First-principles data

According to LDA, the (101) face of RuNi$_4$Al$_5$ in #83 (film 10.7 angstroms in thickness) has a density of states within about 0.2 eV of the Fermi level of 0.517 states/eV per atom.
At the HSE06 level, the (11$\bar{2}$0) face of SrAl$_2$H$_2$ in #164 (film 13.5 angstroms in thickness) shows a density of states within about 0.2 eV of the Fermi level of 0.183 states/eV per atom.
According to LDA, the (010) face of TiMo$_3$ in #65 (film 11.2 angstroms in thickness) has a density of states within about 0.2 eV of the Fermi level of 1.069 states/eV per atom.
According to LDA, the (010) face of In$_2$Sn$_5$ in #71 (film 11.2 angstroms in thickness) (remark: doubtful) has a density of states within about 0.2 eV of the Fermi level of 0.513 states/eV per atom.
According to PBEsol+D3, the (10$\bar{1}$0) face of Ca$_2$Cu$_4$SiGe in #164 (film 10.6 angstroms in thickness) (remark: doubtful) has a density of states within about 0.2 eV of the Fermi level of 0.455 states/eV per atom.
At the r2SCAN+D3(BJ) level, the (101) face of TaNb$_9$ in #123 (film 9.6 angstroms in thickness) shows a density of states within about 0.2 eV of the Fermi level of 1.060 states/eV per atom.
According to r2SCAN+rVV10, the (11$\bar{2}$0) face of MgLaNi$_2$P$_2$ in #164 (film 7.9 angstroms in thickness) has a density of states within about 0.2 eV of the Fermi level of 0.576 states/eV per atom.
At the LDA level, a (100)-oriented film of ScAlGe (thickness: approx. 8 Å, indexing: ordered cell, substitution: Ga for outermost Al) shows a density of states within about 0.2 eV of the Fermi level of 0.527 states/eV per atom.
At the OFR2 level, TiTaW in P3m1 shows a density of states within about 0.2 eV of the Fermi level of 1.090 states/eV per atom and a mean Fermi velocity of 3.297 10⁵ m/s.
According to PBEsol, the (100) surface of TiVN in P4/nmm (4.5 Å film) has a density of states within about 0.2 eV of the Fermi level of 0.632 states/eV per atom.
According to HSE06, a (001)-oriented film of CaIn$_2$Ir$_4$Ge$_4$ (thickness: approx. 13 Å, indexing: ordered cell, substitution: Pb for outermost Ge) has a density of states within about 0.2 eV of the Fermi level of 0.346 states/eV per atom.
At the r2SCAN level, the (110) face of VMoFe$_2$ in #123 (film 7.7 angstroms in thickness) shows a density of states within about 0.2 eV of the Fermi level of 0.994 states/eV per atom.
According to rSCAN, a free-standing 2D crystal of YGaI in #164 (2L) has a density of states within about 0.2 eV of the Fermi level of 0.212 states/eV per atom.
According to PBEsol+SOC, SmTiGe in #139 has a density of states within about 0.2 eV of the Fermi level of 3.273 states/eV per atom, a largest spin moment on one atom of 5.466 μB and a largest orbital moment on one atom, in size of 1.817 μB.
According to HSE06, AgCu$_4$Al$_2$ in #139 has a density of states within about 0.2 eV of the Fermi level of 0.200 states/eV per atom.
According to r2SCAN, the (110) surface of NbIr5Ga4 in P4/mmm (4.2 Å film) has a density of states within about 0.2 eV of the Fermi level of 0.847 states/eV per atom.